Calculated properties

| formula | space group | system | theory | remark | highest-frequency Γ mode without LO–TO splitting [cm^-1] |
|---|---|---|---|---|---|
| Pb3Sn2S3Se2 | R3m | at 1 GPa | SevenNet-0 (machine-learned potential) | without LO-TO splitting | 219 |
| rhombohedral TiSi3C4 | R3m | - | PBEsol | without LO-TO splitting | 853 |
| tetragonal NbIrCo2 | P4/mmm | -1.6% biaxial strain in the (110) plane | HSEsol | without LO-TO splitting | 287 |
| rhombohedral ordered Mg0.2Zn0.8Se0.4Te0.6 | R3m | +2% uniaxial strain along [1-100], other dimensions held | HSE06 | without LO-TO splitting | 294 |
| TiNb2Mo3 | Cmm2 | +3.6% biaxial strain in the (100) plane, other dimensions held | MACE-MPA-0 (machine-learned potential) | without LO-TO splitting | 187 |
| Mg2SeTe | P4/mmm | - | PBEsol | without LO-TO splitting | 247 |
| monoclinic Pb2MgSn3Se6 | C2/m | - | PBEsol | without LO-TO splitting | 220 |
| WRh3Al4 | Pmmm | - | PBEsol | without LO-TO splitting | 413 |
| orthorhombic ordered HfSn0.5Ge0.5O4 | Cmm2 | - | PET-OMat-S (machine-learned potential) | without LO-TO splitting | 763 |
| monoclinic AgAuS | P21/m | +1% biaxial strain in the (100) plane | SevenNet-l3i5+D3(BJ) (machine-learned potential) | without LO-TO splitting | 321 |
| tetragonal Hg2SiS4 | I-42m | - | SevenNet-0+D3(BJ) (machine-learned potential) | without LO-TO splitting | 496 |
| tetragonal Sr2GaTaO6 (strontium gallium tantalate) | I4/m | - | PBEsol | without LO-TO splitting | 836 |
| monoclinic Mn2Fe | C2/c | - | r2SCAN | without LO-TO splitting | 320 |
| rhombohedral Hg6ZnS2Se5 | R3m | - | Stillinger-Weber (force field) | without LO-TO splitting | 340 |
| tetragonal Ta3Nb4 | I4/mmm | - | r2SCAN | without LO-TO splitting | 202 |
| Fe3Si | Fm-3m | - | MACE-MPA-0 (machine-learned potential) | without LO-TO splitting | 293 |
| Nb5Mo | P4/mmm | - | PBEsol | without LO-TO splitting | 239 |
| MgZn3O4 | Cmmm | - | PBEsol | without LO-TO splitting | 520 |
| monoclinic KHClI | Pm | at 8 GPa | PBEsol | without LO-TO splitting | 1216 |
| cubic La3CSb | Pm-3m | - | LDA | without LO-TO splitting | 286 |
| monoclinic ZrNiSi | C2/m | - | PBEsol | without LO-TO splitting | 391 |
| MgPd5As | P4/mmm | - | AM05 | without LO-TO splitting | 272 |
| cubic CrC (chromium monocarbide) | Fm-3m | +0.8% biaxial strain in the (110) plane | r2SCAN | without LO-TO splitting | 441 |
| monoclinic Al2SeSTe | Cc | - | r2SCAN | without LO-TO splitting | 459 |
| cubic CdRh2O4 | Fd-3m | - | PBEsol | without LO-TO splitting | 605 |
| tetragonal LaRhSi3 | I4mm | - | HSE06 | without LO-TO splitting | 369 |
| monoclinic ordered Ba0.5Ca0.5AuAs0.75P0.25 | Cm | - | PBEsol | without LO-TO splitting | 270 |
| rhombohedral MgSnBr6 | R-3 | -3% biaxial strain in the (0001) plane | PBEsol | without LO-TO splitting | 231 |
| half-Heusler NbRhSn | - | - | r2SCAN | without LO-TO splitting | 221 |
| NbIrCo | P63/mmc | +3.6% uniaxial strain along [11-20] | HSE06 | without LO-TO splitting | 242 |
| orthorhombic Ga2AlSb3 | Pmm2 | - | PBEsol | without LO-TO splitting | 321 |
| Mn2N | P63/mmc | +2.4% biaxial strain in the (0001) plane | HSE06 | without LO-TO splitting | 609 |